Simulation summary

r2SCAN ΔSCF run on monoclinic ZrO2 in P21/c, Ga on Zr's site next to Y on Zr's site, charge -2, atom: Ga with 6 O at 1.91 to 2.18 Å, part of the defect (remark: such values missed their lab check, which had only other elements) finished: Ga 2p binding energy minus that of gallium substituting for zirconium in charge state -1 = -0.27 eV, initial-state Ga 2p binding-energy shift with respect to the Ga_Zr defect with charge -1 = -0.28 eV, Ga 2p XPS shift due to final-state effects (referenced to gallium substituting for zirconium in the -1 charge state) = 0.01 eV
LAK ΔSCF on r2SCAN geometries run on melt-quenched amorphous InGaZnO4 (quench rate 3 K/ps), Ga atom (neighbours O at 1.87, 1.91, 1.92 and 1.99 Å; H at 1.80 Å; nearest metal Zn at 2.84 Å; 1.8 Å from the defect) at interstitial H (charge -1; as H on metal; nearest metals Ga at 1.8 Å, In at 1.9 Å, Ga at 2.6 Å, In at 2.8 Å and Zn at 3.5 Å) (remark: not checked against measurements; a learned potential made the glass; usually not the lowest form at this charge; includes a lasting rearrangement of the glass; without the cell's charged background, about 0.2 eV higher per unit of positive charge) finished: E_B(Ga 2p) − ⟨E_B(Ga 2p, defect-free film)⟩ = -0.16 eV
HSE06 ΔSCF run on HfO2-covered GaN(0001), Ga atom (bonded to 4 N at 1.94 to 1.98 Å; 2.0 Å from the defect's centre; 1.6 Å into the GaN from the interface at the N face (000-1) of GaN) at an N dangling bond (backed by three Ga) (charge 0; spin moment 1 μB; 1.2 Å into the GaN from the interface at the N face (000-1) of GaN) in a stack (remark: atoms' shifts narrowly missed their lab check; one small model of the interface; the mean of any spin-split line) finished: E_B(Ga 2p, with defect) − E_B(Ga 2p, same atom without defect) = -0.09 eV
HSE06 ΔSCF on r2SCAN geometries run on amorphous In-Ga oxide (In:Ga = 1:5), Ga atom (neighbours O at 1.89, 1.90 and 1.92 Å; H at 1.54 Å; nearest metal Ga at 3.10 Å; 1.54 Å from the defect) at interstitial H (charge -1; as H on metal; nearest metals Ga at 1.5 Å, In at 2.5 Å, Ga at 2.8 Å, Ga at 2.9 Å and Ga at 3.2 Å) (remark: not checked against measurements; a learned potential made the glass; usually not the lowest form at this charge; without the cell's charged background, about 0.2 eV higher per unit of positive charge) finished: E_B(Ga 2p) − ⟨E_B(Ga 2p, defect-free film)⟩ = -0.14 eV
r2SCAN ΔSCF run on amorphous gallium-zinc oxide (1:1 Ga:Zn), Ga atom (neighbours O at 1.80, 1.82, 1.85 and 1.98 Å; nearest metal Ga at 2.72 Å; 2.71 Å from the defect) at an O vacancy (charge +2; the missing O was bonded to 2 Ga and 1 Zn; nearest metals Ga at 2.7 Å, Ga at 3.2 Å, Ga at 3.3 Å, Zn at 3.4 Å and Ga at 3.5 Å) (remark: not checked against measurements; a learned potential made the glass; includes a lasting rearrangement of the glass; without the cell's charged background, about 0.2 eV higher per unit of positive charge) finished: E_B(Ga 2p) − ⟨E_B(Ga 2p, defect-free film)⟩ = 0.56 eV
LAK ΔSCF on r2SCAN geometries run on amorphous oxide with a metal composition of In:Ga:Zn = 3:2:1, Ga atom (with a share of the trapped electrons; neighbours O at 1.83, 1.89 and 1.91 Å; nearest metal Ga at 2.44 Å; 1.66 Å from the defect) at an O vacancy (charge 0; the missing O was bonded to 2 In and 2 Ga; nearest metals Ga at 1.7 Å, Ga at 1.8 Å, In at 2.0 Å, In at 2.4 Å and In at 3.5 Å) (remark: not checked against measurements; a learned potential made the glass; includes a lasting rearrangement of the glass) finished: E_B(Ga 2p) − ⟨E_B(Ga 2p, defect-free film)⟩ = -0.35 eV
r2SCAN ΔSCF run on amorphous In-Ga-Zn oxide (In:Ga:Zn = 10:1:1), Ga atom (with a share of the trapped electrons; neighbours O at 1.86, 1.88 and 1.96 Å; nearest metal In at 2.78 Å; 1.81 Å from the defect) at an O vacancy (charge 0; the missing O was bonded to 2 In and 1 Ga; nearest metals In at 1.7 Å, Ga at 1.8 Å, In at 2.6 Å, Zn at 3.7 Å and Ga at 3.8 Å) (remark: not checked against measurements; a learned potential made the glass) finished: E_B(Ga 2p) − ⟨E_B(Ga 2p, defect-free film)⟩ = 0.14 eV
LAK ΔSCF on r2SCAN geometries run on amorphous In-Ga-Zn oxide (In:Ga:Zn = 2:3:1), Ga atom (neighbours O at 1.88, 1.92, 1.94 and 2.00 Å; H at 1.61 Å; nearest metal Ga at 2.99 Å; 1.61 Å from the defect) at an O vacancy holding one H (charge -1; as H on metal; the missing O was bonded to 1 In, 2 Ga and 1 Zn; nearest metals In at 1.6 Å, Ga at 2.0 Å, Ga at 2.1 Å, Zn at 2.7 Å and Ga at 3.5 Å) (remark: not checked against measurements; a learned potential made the glass; it may ionize in a larger cell; metals trap two of the electrons, and in HSE06 such forms are almost never as stable as charge +1; without the cell's charged background, about 0.2 eV higher per unit of positive charge) finished: E_B(Ga 2p) − ⟨E_B(Ga 2p, defect-free film)⟩ = -0.31 eV
HSE06 ΔSCF on r2SCAN geometries run on amorphous indium-gallium oxide (3:1 In:Ga), Ga atom (neighbours O at 1.85, 1.85 and 1.89 Å; H at 1.65 Å; nearest metal In at 3.33 Å; 1.65 Å from the defect) at an O vacancy with one H 3.7 Å away (charge -1; as H on metal; the missing O was bonded to 2 In and 1 Ga; the metals nearest to the vacant site are In at 2.0 Å, In at 2.0 Å, In at 3.4 Å, In at 3.4 Å and In at 3.5 Å) (remark: not checked against measurements; a learned potential made the glass; metals trap two of the electrons, and in HSE06 such forms are almost never as stable as charge +1; without the cell's charged background, about 0.2 eV higher per unit of positive charge) finished: E_B(Ga 2p) − ⟨E_B(Ga 2p, defect-free film)⟩ = -0.01 eV
HSE06 ΔSCF run on Al2SiO5-covered GaN(0001), Ga atom (bonded to 1 H at 1.78 Å and 4 N at 1.97 to 2.02 Å; bonded to the added H; 4.2 Å into the GaN from the interface at the N face (000-1) of GaN) at interstitial H (charge -1; 4.9 Å into the GaN from the interface at the N face (000-1) of GaN) in a stack (remark: atoms' shifts narrowly missed their lab check; one small model of the interface) finished: shift in the gallium 2p core-electron binding energy from its mean inside the pristine GaN = -0.66 eV
HSE06 ΔSCF on r2SCAN geometries run on amorphous-phase Ga2O3, Ga atom (neighbours O at 1.83, 1.86 and 1.87 Å; H at 1.55 Å; nearest metal Ga at 3.04 Å; 1.55 Å from the defect) at an O vacancy with one H 2.9 Å away (charge -1; as H on metal; the missing O was bonded to 3 Ga; the metals nearest to the vacant site are Ga at 1.3 Å, Ga at 1.6 Å, Ga at 2.6 Å, Ga at 3.5 Å and Ga at 3.5 Å) (remark: not checked against measurements; a learned potential made the glass; metals trap two of the electrons; without the cell's charged background, about 0.2 eV higher per unit of positive charge) finished: E_B(Ga 2p) − ⟨E_B(Ga 2p, defect-free film)⟩ = -0.06 eV
LAK ΔSCF on r2SCAN geometries run on amorphous oxide with a metal composition of In:Ga:Zn = 1:4:1, Ga atom (neighbours O at 1.85, 1.89 and 1.93 Å; H at 1.55 Å; nearest metal Zn at 3.10 Å; 1.55 Å from the defect) at an O vacancy holding two H (charge 0; as two H on metals; the missing O was bonded to 2 Ga and 1 Zn; nearest metals Ga at 1.8 Å, Ga at 2.4 Å, Zn at 2.6 Å, Ga at 3.0 Å and Ga at 3.6 Å) (remark: not checked against measurements; a learned potential made the glass; includes a lasting rearrangement of the glass) finished: E_B(Ga 2p) − ⟨E_B(Ga 2p, defect-free film)⟩ = 0.01 eV
PBEsol ΔSCF on HSE06 geometries run on Al0.25Ga0.75N grown pseudomorphically on GaN(0001), Ga atom (bonded to 3 N at 1.91 to 1.93 Å and 1 O at 2.03 Å; bonded to the added O; 1.0 Å into the GaN from the interface at the Ga face (0001) of GaN) at an N vacancy with added O (charge +1; 1.6 Å into the GaN from the interface at the Ga face (0001) of GaN) in a stack (remark: atoms' shifts narrowly missed their lab check; one small model of the interface; the alloy is an ordered stand-in) finished: shift in the gallium 2p core-electron binding energy from its mean inside the pristine GaN = 0.89 eV, initial-state (IS) core-level shift ΔE_IS of Ga 2p, with the mean binding energy inside the defect-free GaN taken as zero = 0.82 eV, Ga 2p core-level shift due to final-state screening, measured from the interior average of the GaN with the defect absent = 0.07 eV
PBEsol ΔSCF on r2SCAN geometries run on wurtzite gallium(III) nitride, complex formed by nitrogen-site phosphorus and nitrogen-site sulfur, charge +1, atom: Ga with 2 N at 1.89 Å, 1 P at 2.18 Å and 1 S at 2.25 Å, 2.2 Å from the defect (remark: such values missed their lab check, which had only other elements) finished: Ga 2p binding energy shift with respect to the pristine bulk = 0.54 eV
HSE06 ΔSCF run on Al0.25Ga0.75As grown pseudomorphically on GaAs(001), added Ga atom (bonded to 3 Ga at 2.37 to 2.38 Å and 1 Al at 2.39 Å; 5.0 Å into the Al0.25Ga0.75As from the interface) at Ga on As's site (charge -2; 5.0 Å into the Al0.25Ga0.75As from the interface) in a stack (remark: atoms' shifts narrowly missed their lab check; one small model of the interface; the alloy is an ordered stand-in; includes this model's interface dipole) finished: shift in the gallium 2p core-electron binding energy from its mean inside the pristine GaAs = -2.62 eV
r2SCAN ΔSCF on HSE06 geometries run on non-crystalline HfO2 layer over a non-crystalline InGaZn4O7 underlayer, Ga atom (bonded to 3 O at 1.86 to 1.89 Å and 1 N at 1.93 Å; bonded to the added N; 0.4 Å into the amorphous InGaZn4O7 from the interface) at an O vacancy with added N (charge +1; 0.2 Å into the amorphous HfO2 from the interface) in a stack (remark: atoms' shifts narrowly missed their lab check; one small model of the interface) finished: Ga 2p CLS vs. mean BE inside defect-free a-InGaZn4O7 = -0.23 eV
r2SCAN ΔSCF run on amorphous oxide with a metal composition of In:Ga:Zn = 1:1:2, Ga atom (with a share of the trapped electrons; neighbours O at 1.92, 1.94 and 1.95 Å; nearest metal Zn at 2.51 Å; 1.69 Å from the defect) at an O vacancy holding one H (charge -1; as H on metal; the missing O was bonded to 1 Ga and 2 Zn; nearest metals Zn at 1.6 Å, Ga at 1.7 Å, Zn at 2.1 Å, Zn at 3.2 Å and Ga at 3.3 Å) (remark: not checked against measurements; a learned potential made the glass; it may ionize in a larger cell; metals trap two of the electrons, and in HSE06 such forms are almost never as stable as charge +1; without the cell's charged background, about 0.2 eV higher per unit of positive charge) finished: E_B(Ga 2p) − ⟨E_B(Ga 2p, defect-free film)⟩ = -0.85 eV
HSE06 ΔSCF on r2SCAN geometries run on amorphous oxide with a metal composition of In:Ga:Zn = 1:3:6, Ga atom (with a share of the trapped electrons; neighbours O at 1.86, 1.87 and 1.96 Å; nearest metal Zn at 2.46 Å; 1.39 Å from the defect) at an O vacancy (charge 0; the missing O was bonded to 1 Ga and 3 Zn; nearest metals Ga at 1.4 Å, Zn at 1.7 Å, Zn at 1.8 Å, Zn at 2.5 Å and Zn at 3.5 Å) (remark: not checked against measurements; a learned potential made the glass) finished: E_B(Ga 2p) − ⟨E_B(Ga 2p, defect-free film)⟩ = -0.83 eV
r2SCAN ΔSCF run on amorphous oxide with a metal composition of In:Ga:Zn = 1:2:1, Ga atom (neighbours O at 1.95, 1.95, 1.97 and 2.11 Å; H at 1.58 Å; nearest metal Zn at 2.87 Å; 1.58 Å from the defect) at an O vacancy holding two H (charge 0; as two H on metals; the missing O was bonded to 1 In, 1 Ga and 1 Zn; nearest metals Zn at 1.8 Å, Ga at 2.1 Å, In at 2.6 Å, Ga at 3.1 Å and Ga at 3.2 Å) (remark: not checked against measurements; a learned potential made the glass) finished: E_B(Ga 2p) − ⟨E_B(Ga 2p, defect-free film)⟩ = 0.04 eV
LAK ΔSCF on r2SCAN geometries run on amorphous indium-gallium oxide (1:2 In:Ga), Ga atom (neighbours O at 1.80, 1.92 and 1.92 Å; H at 1.55 Å; nearest metal Ga at 2.85 Å; 1.55 Å from the defect) at an O vacancy holding one H (charge -1; as H on metal; the missing O was bonded to 2 In and 1 Ga; nearest metals In at 1.9 Å, In at 1.9 Å, Ga at 1.9 Å, In at 3.3 Å and Ga at 3.5 Å) (remark: not checked against measurements; a learned potential made the glass; metals trap two of the electrons, and in HSE06 such forms are almost never as stable as charge +1; without the cell's charged background, about 0.2 eV higher per unit of positive charge) finished: E_B(Ga 2p) − ⟨E_B(Ga 2p, defect-free film)⟩ = -0.02 eV
LAK ΔSCF on r2SCAN geometries run on amorphous oxide with a metal composition of In:Ga:Zn = 2:1:1, Ga atom (neighbours O at 1.82, 1.83 and 1.93 Å; H at 1.57 Å; nearest metal In at 3.13 Å; 1.57 Å from the defect) at an O vacancy holding one H (charge -1; as H on metal; the missing O was bonded to 1 In and 2 Ga; nearest metals Ga at 1.9 Å, Ga at 2.0 Å, In at 2.3 Å, In at 3.0 Å and Zn at 3.5 Å) (remark: not checked against measurements; a learned potential made the glass; it may ionize in a larger cell; metals trap two of the electrons, and in HSE06 such forms are almost never as stable as charge +1; without the cell's charged background, about 0.2 eV higher per unit of positive charge) finished: E_B(Ga 2p) − ⟨E_B(Ga 2p, defect-free film)⟩ = -0.22 eV
r2SCAN ΔSCF run on amorphous gallium-zinc oxide (5:1 Ga:Zn), Ga atom (with a share of the trapped electrons; neighbours O at 1.81, 1.98 and 2.02 Å; nearest metal Ga at 2.32 Å; 2.51 Å from the defect) at an O vacancy holding one H (charge -1; as H on metal; the missing O was bonded to 3 Ga; nearest metals Ga at 1.8 Å, Ga at 1.8 Å, Ga at 2.5 Å, Ga at 3.4 Å and Ga at 3.7 Å) (remark: not checked against measurements; a learned potential made the glass; metals trap two of the electrons; without the cell's charged background, about 0.2 eV higher per unit of positive charge) finished: E_B(Ga 2p) − ⟨E_B(Ga 2p, defect-free film)⟩ = -0.63 eV
HSE06 ΔSCF on r2SCAN geometries run on amorphous In-Ga-Zn oxide (In:Ga:Zn = 3:1:1), Ga atom (neighbours O at 1.87, 1.96, 2.03 and 2.04 Å; H at 1.58 Å; nearest metal Zn at 2.93 Å; 1.58 Å from the defect) at an O vacancy holding two H (charge +2; as one H on metal and a hydroxyl; the missing O was bonded to 1 In and 2 Ga; nearest metals Ga at 1.9 Å, Ga at 2.2 Å, In at 2.8 Å, In at 3.4 Å and In at 3.5 Å) (remark: not checked against measurements; a learned potential made the glass; without the cell's charged background, about 0.2 eV higher per unit of positive charge) finished: E_B(Ga 2p) − ⟨E_B(Ga 2p, defect-free film)⟩ = -0.33 eV
PBEsol ΔSCF on HSE06 geometries run on non-crystalline Al2O3 layer over a non-crystalline InGaZnO4 underlayer, Ga atom (bonded to 3 O at 1.80 to 1.82 Å and 1 S at 2.25 Å; bonded to the added S; 1.0 Å into the amorphous InGaZnO4 from the interface) at an O vacancy with added S (charge 0; 1.6 Å into the amorphous InGaZnO4 from the interface) in a stack (remark: atoms' shifts narrowly missed their lab check; one small model of the interface) finished: E_B(Ga 2p, with defect) − E_B(Ga 2p, same atom without defect) = 0.39 eV, Ga 2p binding-energy shift excluding final-state screening, vs. the same atom with no defect = 0.67 eV, ΔE_B^final(Ga 2p), screening term only, vs. the same atom without the defect = -0.28 eV
r2SCAN ΔSCF on HSE06 geometries run on non-crystalline Al2O3 layer over a non-crystalline In3GaZn2O8 underlayer, Ga atom (bonded to 4 O at 1.81 to 1.91 Å; 3.0 Å from the defect's centre; 2.1 Å into the amorphous In3GaZn2O8 from the interface) at an O vacancy (charge +2; 0.6 Å into the amorphous In3GaZn2O8 from the interface) in a stack (remark: atoms' shifts narrowly missed their lab check; one small model of the interface; includes a wider rearrangement of the stack; atoms move off their sites) finished: E_B(Ga 2p, with defect) − E_B(Ga 2p, same atom without defect) = 0.10 eV